Simulation summary

We ran BLYP on orthorhombic AuLiNb [Cmme, No. 67] (pressurized to 12 GPa) and found that its D(E) averaged from about 0.2 eV below to about 0.2 eV above E_F is 0.629 states/eV per atom.
We ran DFT (PBEsol) on CaAlSnH [P3m1] and found that its theoretical energy gap is 0.45 eV.
When rhombohedral Co3La2Ni [R-3m, No. 166] is calculated with MACE-MPA-0 (machine-learned potential), the cell volume per atom is 16.3 Å^3/atom.
When tetragonal ordered KAl0.5In0.5Te2 [I-42m, No. 121] is calculated with DFT (PBEsol), the compression modulus is 20 GPa.
We ran MS1 on antiperovskite CLa3Sn and found that its formation energy per atom is -0.54 eV/atom.
We ran r2SCAN meta-GGA on rhombohedral ordered MgSe0.25Te0.75 [R3m, No. 160] and found that its calculated density is 3.647 g/cm3, its avg. NN distance r_NN is 2.710 Å, its cell length a is 4.478 Å, its unit cell dimension c is 43.97 Å and its mean Mg-site bond distance (CN = 4) is 2.746 Å.
We ran HSE06 hybrid DFT on Cs2K2OAt2 [I4/mmm] and found that its lowest Γ-point phonon frequency excluding acoustic modes (imaginary reported as negative) is 27.40 1/cm.
We ran r2SCAN+rVV10+SOC on Sc6CuAuIn4 [I4/mmm] and found that its cell volume per atom is 20.7 Å^3/atom.
We ran PET-OMat-S (machine-learned potential) on Ga3AlPAs3 [Pmm2] (+1.5% uniaxial strain along [010]) and found that its ΔE vs. the undeformed cell is 1.686 meV per atom and its σ_uniaxial (tensile > 0) is 1.537 GPa.
We ran DFT-LDA on InAl5As6 [C222] and found that its theoretical energy gap is 1.32 eV.
We ran r2SCAN+D3(BJ) on 3R-tantalum disulfide and found that its D(E) averaged from about 0.2 eV below to about 0.2 eV above E_F is 0.748 states/eV per atom and its ⟨v_F⟩ is 2.691 10⁵ m/s.
We ran DFT-LDA on tetragonal AuNbTi2 [P4/mmm, No. 123] (remark: doubtful: it includes the strain energy of another functional's geometry) and found that its formation energy per atom is -0.28 eV/atom.
We ran DFT (PBEsol) on hexagonal Ag2NiSi [P6_3/mmc, No. 194] and found that its C33 is 137.3 GPa, its C44 is 63.10 GPa, its Poisson's ratio from the Hill-averaged bulk and shear moduli is 0.346, its longitudinal sound velocity v_l (polycrystalline) is 4.791 km/s, its transverse acoustic velocity v_T in polycrystalline form is 2.326 km/s and its Θ_D (elastic) is 316.7 K.
When tetragonal Cu2MgS4Sn [I-42m, No. 121] is calculated with MACE-MPA-0 (machine-learned potential), the formation energy per atom is -0.61 eV/atom.
When Zr2ZnIn [Pmmm] is calculated with GAM, the cell volume per atom is 20.8 Å^3/atom.
We ran MACE-MPA-0 (machine-learned potential) on Z-phase CrNTa [P4/nmm, No. 129] ((100) plane strained biaxially by +1%) (remark: without LO-TO splitting) and found that its highest Γ-point phonon frequency is 405 1/cm.
We ran DFT-LDA on monoclinic ordered Cs0.2K0.4Na0.4H [C2/m, No. 12] (remark: doubtful: it includes the strain energy of another functional's geometry) and found that its formation energy per atom is -0.24 eV/atom.
When La4CuIn3 [Pmm2] (+1% uniaxial strain along [010]) is calculated with PET-OMat-S (machine-learned potential), the lowest Γ-point phonon frequency excluding acoustic modes (imaginary reported as negative) is 21.67 1/cm.
We ran DFT (PBEsol) on rhombohedral CMgSc2 [R-3m, No. 166] and found that its C13 is 16.91 GPa, its C33 is 123.0 GPa, its C44 is 23.55 GPa, its direction-averaged Drude plasma frequency is 3.164 eV, its ω_p (basal plane) is 3.812 eV and its Drude plasma frequency for light polarized along c is 0.991 eV.
We ran HSE06 hybrid DFT on tetragonal ordered Ga0.2Al0.8P [I-4, No. 82] and found that its theoretical energy gap is 2.30 eV.
When FeNiPd2P2 [P-4m2] is calculated with DFT (PBEsol), the cell volume per atom is 12.3 Å^3/atom.
We ran DFT (PBEsol) on rhombohedral Cl6LuNa3 [R3, No. 146] and found that its reciprocal of the direction-averaged inverse hole effective mass is 1.377 m0, its G_Hill is 9.11 GPa, its VRH Young's modulus is 24.09 GPa, its C11 is 35.15 GPa and its C12 is 18.45 GPa.
We ran PBE0 on triclinic H4Na4S3Te [P1, No. 1] and found that its theoretical E_g^dir is 2.725 eV.
We ran DFT (PBEsol) on tetragonal AlLa2NY [P4/mmm, No. 123] and found that its formation energy per atom is -0.85 eV/atom.
When tetragonal SiTiZn2 [P4/mmm, No. 123] ((001) plane strained biaxially by -2%) is calculated with DFT-LDA, the D(E) averaged from about 0.2 eV below to about 0.2 eV above E_F is 0.316 states/eV per atom, the ⟨v_F⟩ is 6.032 10⁵ m/s, the ΔE vs. the undeformed cell is 10.32 meV per atom and the direction-averaged in-plane stress σ_ip (positive for tension) is -6.452 GPa.
We ran PET-MAD-S 1.6 (machine-learned potential) on hexagonal Ga3Ge2RhZr3 [P-62m, No. 189] and found that its C44 is 59.55 GPa, its Poisson's ratio from the Hill-averaged bulk and shear moduli is 0.347, its longitudinal sound velocity v_l (polycrystalline) is 4.955 km/s, its transverse acoustic velocity v_T in polycrystalline form is 2.400 km/s and its Θ_D (elastic) is 310.6 K.
When NiAlP [F-43m] is calculated with DFT (PBEsol), the ρ(300 K) is 22.6 μΩ-cm.
When monoclinic CsORb5Te2 [Cm, No. 8] is calculated with r2SCAN meta-GGA, the cell volume per atom is 38.3 Å^3/atom.
When trigonal Ag2Mg2P4Sr3 [P-3m1, No. 164] is calculated with CAM-B3LYP, the theoretical E_g^dir is 3.830 eV.
We ran DFT (PBEsol) on rhombohedral Cs2K2P2Zn [R-3m, No. 166] (remark: doubtful) and found that its static dielectric constant is 9.5.
We ran DFT (PBEsol) on Sc2ZrN3 [Immm] (-0.5% uniaxial strain along [010]) (remark: without LO-TO splitting) and found that its highest Γ-point phonon frequency is 554 1/cm.
When tetragonal Ca5OSe4 [I-4m2, No. 119] is calculated with DFT (PBEsol), the lowest Γ-point phonon frequency excluding acoustic modes (imaginary reported as negative) is 24.39 1/cm, the average electronic part of the relative permittivity is 4.198, the isotropically averaged refractive index n(λ → ∞) is 2.049 and the Δn (n_e − n_o) is 0.016.